First-principles data

| Compound | System | Functional | Remark | Result |
|---|---|---|---|---|
| film of Ir<sub>2</sub>Si on InGaAs<sub>2</sub>(110) | - | r²SCAN with HSE06 band edges | this method failed its lab check | n-type SBH -0.34 eV; p-type SBH 0.86 eV |
| film of Au<sub>3</sub>In on InAlP<sub>2</sub>(001) | - | r²SCAN with HSE06 band edges | this method failed its lab check | n-type SBH 1.31 eV; p-type SBH 0.92 eV |
| TiC(111)/4H-SiC(0001) interface with Co substituted for Ti | 3.05×10¹⁴ atoms/cm² | DFT (r2SCAN) | the cell has a built-in field; a lone dopant may differ; an idealized interface; this method failed its lab check on Si and Ge | electron injection barrier at the contact 0.81 eV; φ<sub>B</sub>,p 1.79 eV |
| TiSi on AlSb(001) | - | r²SCAN with HSE06 band edges | this method failed a lab check: a barrier's change between two contacts on one III–V crystal; this method failed a lab check: a barrier's change between two nitrides or other such compounds on Si or Ge | n-type SBH 0.84 eV; p-type SBH 0.73 eV |
| amorphous Ga<sub>0.9</sub>Sc<sub>0.1</sub>O<sub>1.5</sub>/GaN | - | r²SCAN with hybrid band edges | a learned potential made the glass; this method failed a lab check: barrier for electrons | conduction-edge offset (insulator minus the semiconductor) 0.612 eV |
| ZrCr2 on ZnTe(001) | - | r²SCAN with HSE06 band edges | this method failed its lab check | n-type SBH 1.01 eV; p-type SBH 0.95 eV |
| Zr2Ga on 6H-SiC(0001) | - | r²SCAN with HSE06 band edges | this method failed its lab check | n-type SBH 0.76 eV; p-type SBH 2.15 eV |
| film of ZrSi<sub>2</sub> on InAs(110) | - | r²SCAN with HSE06 band edges | this method failed a lab check: a barrier's change between two contacts on one III–V crystal; this method failed a lab check: a barrier's change between two nitrides or other such compounds on Si or Ge | n-type SBH -0.21 eV; p-type SBH 0.46 eV |
| film of Rh<sub>2</sub>Si on Si(001), with interfacial Hf | - | r²SCAN with HSE06 band edges | this method failed its lab check | n-type SBH 0.63 eV; p-type SBH 0.49 eV |
| film of W<sub>2</sub>B on Si(001) | - | r²SCAN with HSE06 band edges | this method failed its lab check | n-type SBH 0.50 eV; p-type SBH 0.62 eV |
| VS<sub>2</sub> contact to ML MoSe<sub>2</sub> | - | r²SCAN+rVV10 with HSE06 band edges | this method failed a lab check: a barrier's change between two contacts, against spectra | n-type SBH 1.478 eV; p-type SBH 0.327 eV |
| P4/mmm TiAl(110) on I-4 ZnIn2Se4(100) | - | r²SCAN+rVV10 with HSE06 band edges | this method failed a lab check: a barrier's change between two metals on one substrate | n-type SBH 0.29 eV; p-type SBH 1.53 eV |
| FePt(101)/La<sub>2</sub>SiO<sub>5</sub>(010) | - | r²SCAN+rVV10 with HSE06 band edges | this method failed a lab check: a barrier's change between two metals on one substrate | n-type SBH 2.78 eV; p-type SBH 3.46 eV |
| PrH<sub>2</sub>(111)/YN(100) | - | r²SCAN+rVV10 with HSE06 band edges | this method failed a lab check: a barrier's change between two metals on one substrate; 4f levels left out | n-type SBH -0.29 eV; p-type SBH 1.35 eV |
| rutile-type SiO<sub>2</sub>(100)–Rh(111) interface | - | r²SCAN+rVV10 with HSE06 band edges | - | n-type SBH 2.71 eV |
| amorphous Sc<sub>0.6</sub>Mg<sub>0.4</sub>O<sub>1.3</sub>/4H-SiC | - | r²SCAN with hybrid band edges | a learned potential made the glass; this method failed a lab check: barrier for electrons | conduction-edge offset (insulator minus the semiconductor) 0.695 eV |